Simulation summary

The etch step (*O)SiF3 + PF5(g) → *OPF4 + SiF4(g) (PF5 breaking the last Si-O back bond; once the site has reacted with 1 HF) on OH-terminated α-quartz SiO2(0001) (geminal silanols, 9.7 OH/nm²) (1.44 nm² cell) was studied in HSE06-D3(BJ)//r2SCAN+rVV10 (remark: r2SCAN+rVV10 missed its lab check on barriers; the saddle covers only part of the step), where its Ea (from the adsorbed state) equals 3.18 eV and its transition-state energy relative to the separated reactants equals 2.99 eV.
The etch step Cl2(g) → Cl (held as an anion, near the surface but with no covalent bond to it) + Cl (on a further Si and a further Si), with the surface's Si-Si parted (the first reaction of Cl2 near the Si-Si back bond of (*Si)SiCl3; once the site has reacted with 2 Cl2) on Si(100)-(2×1):Cl with one Cl on each dimer atom (1.18 nm² cell) was studied in r2SCAN+rVV10 (remark: this method missed its lab check on barriers; a higher saddle may lie on the way; another bond may react more easily; includes the strain of a crowded layer), where its Ea from the adsorbed state equals 0.89 eV, its transition-state energy relative to the separated reactants equals 0.69 eV, its reverse reaction barrier equals 0.33 eV and its largest cumulative energy rise between any state and a later one on the reaction pathway equals 0.89 eV.
Within HSE06-D3(BJ)//r2SCAN+rVV10, the reaction N-H* + SiMe3(NMe2) → N-SiMe3* + HNMe2 (SiMe3(NMe2) = (dimethylamino)trimethylsilane) on β-Si3N4(0001) with a mixed termination of Si-H at 6.0 nm⁻² and NH at 6.0 nm⁻² (1.50 nm² cell) (remark: r2SCAN+rVV10 missed its lab check on barriers) is found to have an activation barrier relative to the adsorbed state of 2.08 eV and a transition-state energy relative to the separated reactants of 1.39 eV.
Within RPBE//r2SCAN+rVV10, the reaction GeCl4(g) → GeCl3* + Cl* (dissociative adsorption) at the two atoms of one dimer (bare Ge and bare Ge) on H-terminated Si(001)-(2×1) except at the reaction site (2.36 nm² cell) (remark: r2SCAN+rVV10 missed its lab check on barriers) is found to have an Ea from the adsorbed state of 0.26 eV, a transition-state energy relative to the separated reactants of 0.47 eV, an Ea,rev of 1.87 eV and a max(Ej − Ei) over all states i and later states j of the reaction path of 0.47 eV.